{"formula": "film of orthorhombic SrCaSn(001) on hexagonal WSe2(0001)", "xc": "r²SCAN+rVV10", "interfacial work of separation [J/m2]": 0.578, "shortest distance across the interface [angstrom]": 3.02, "interface dipole Δ [eV]": -1.34}
{"formula": "film of trigonal SrZn2P2(0001) on orthorhombic Ta3N5(023)", "xc": "r²SCAN+rVV10", "interfacial work of separation [J/m2]": 0.683, "shortest distance across the interface [angstrom]": 1.72, "interface dipole Δ [eV]": -0.565}
{"formula": "film of cubic ScPtSb(110) on cubic Mg2Ge(110)", "xc": "r²SCAN+rVV10", "interfacial work of separation [J/m2]": 2.01, "shortest distance across the interface [angstrom]": 2.66, "interface dipole Δ [eV]": 0.433}
{"formula": "film of orthorhombic NiGe(011) on rhombohedral MgB9N(10-11)", "xc": "r²SCAN+rVV10", "remark": "this method failed a lab check: work of separation", "interfacial work of separation [J/m2]": 2.38}
{"formula": "P-3m1 Rb2PtC2(10-10) on C2/c BiVO4(010)", "xc": "r²SCAN+rVV10", "interfacial work of separation [J/m2]": 0.519, "shortest distance across the interface [angstrom]": 2.83, "interface dipole Δ [eV]": -3.16}
{"formula": "film of fcc Cu(100) on orthorhombic ScAlN2(010) [wurtzite (10-10)]", "xc": "r²SCAN+rVV10", "remark": "this method failed a lab check: work of separation", "interfacial work of separation [J/m2]": 2.11}
{"formula": "film of tetragonal HfH2(112) on zircon-type HfSiO4(110), fit 2", "xc": "r²SCAN+rVV10", "remark": "this method failed a lab check: work of separation", "interfacial work of separation [J/m2]": 1.39}
{"formula": "film of hexagonal AlB2(0001) on cubic AlP(110)", "xc": "r²SCAN+rVV10", "remark": "this method failed a lab check: work of separation", "interfacial work of separation [J/m2]": 1.29}
{"formula": "I-42d CuAlS2(101) on Pmc21 AlInN2(100) [wurtzite (11-20)]", "xc": "r²SCAN+rVV10", "interfacial work of separation [J/m2]": 1.42, "shortest distance across the interface [angstrom]": 1.83, "interface dipole Δ [eV]": 0.756}
{"formula": "Fm-3m Co2FeAl(100) on P-6m2 TaN(10-10)", "xc": "r²SCAN+rVV10", "interfacial work of separation [J/m2]": 4.00, "shortest distance across the interface [angstrom]": 1.86, "contact potential [eV]": -1.19}
{"formula": "film of cubic GaAs(110) on hexagonal SrCuAs(10-10)", "xc": "r²SCAN+rVV10", "interfacial work of separation [J/m2]": 0.649, "shortest distance across the interface [angstrom]": 2.28, "interface dipole Δ [eV]": 0.662}
{"formula": "film of hexagonal Mg(0001) on cubic FeRh(111)", "xc": "r²SCAN+rVV10", "interfacial work of separation [J/m2]": 3.29, "shortest distance across the interface [angstrom]": 2.49, "contact potential [eV]": -0.810}
{"formula": "film of tetragonal SrWO4(112) on cubic Ge(111), fit 2", "xc": "r²SCAN+rVV10", "interfacial work of separation [J/m2]": 0.854, "shortest distance across the interface [angstrom]": 1.90, "interface dipole Δ [eV]": -0.767}
{"formula": "P-4m2 HgCdTe2(100) [zincblende (110)] on Fd-3m Mg2GeO4(110)", "xc": "r²SCAN+rVV10", "interfacial work of separation [J/m2]": 0.842, "shortest distance across the interface [angstrom]": 2.20, "interface dipole Δ [eV]": 0.641}
{"formula": "film of cubic SrTl(111) on hexagonal Ru(0001)", "xc": "r²SCAN+rVV10", "interfacial work of separation [J/m2]": 2.56, "shortest distance across the interface [angstrom]": 2.73, "contact potential [eV]": -1.56}
{"formula": "film of monoclinic InGa3N4(010) [wurtzite (11-20)] on α-CdP2(100)", "xc": "r²SCAN+rVV10", "interfacial work of separation [J/m2]": 1.12, "shortest distance across the interface [angstrom]": 2.26, "interface dipole Δ [eV]": 0.403}
{"formula": "film of orthorhombic CaSO4(100) on tetragonal Nd2O2Te(101)", "xc": "r²SCAN+rVV10", "interfacial work of separation [J/m2]": 0.502, "shortest distance across the interface [angstrom]": 2.21, "interface dipole Δ [eV]": 0.897}
{"formula": "film of tetragonal Ba2HfS4(001) on cubic GaAs(100)", "xc": "r²SCAN+rVV10", "interfacial work of separation [J/m2]": 0.574, "shortest distance across the interface [angstrom]": 2.37, "interface dipole Δ [eV]": -1.91}
{"formula": "film of γ-Sr2GeSe4(100) on orthorhombic MoO3(100)", "xc": "r²SCAN+rVV10", "interfacial work of separation [J/m2]": 0.390, "shortest distance across the interface [angstrom]": 2.58, "interface dipole Δ [eV]": -1.66}
{"formula": "film of α-W(110) on orthorhombic As2SO6(001), fit 2", "xc": "r²SCAN+rVV10", "remark": "this method failed a lab check: work of separation", "interfacial work of separation [J/m2]": 1.51}
{"formula": "film of rhombohedral RbHoSe2(10-14) on cubic BaF2(110), fit 2", "xc": "r²SCAN+rVV10", "interfacial work of separation [J/m2]": 0.693, "shortest distance across the interface [angstrom]": 2.23, "interface dipole Δ [eV]": 1.79}
{"formula": "TiNBr homobilayer", "xc": "r²SCAN+rVV10", "work of adhesion [J/m2]": 0.248, "tangential stiffness [GPa/nm]": 18.0, "spacing between the closest atomic planes of the two layers [angstrom]": 2.88}
{"formula": "Fm-3m Cu(110) on Fm-3m ZrO2(110)", "xc": "r²SCAN+rVV10", "remark": "this method failed a lab check: work of separation", "interfacial work of separation [J/m2]": 1.92}
{"formula": "R-3m AgScO2(01-12) on P63mc CdSe(11-20)", "xc": "r²SCAN+rVV10", "interfacial work of separation [J/m2]": 0.477, "shortest distance across the interface [angstrom]": 2.28, "interface dipole Δ [eV]": -0.524}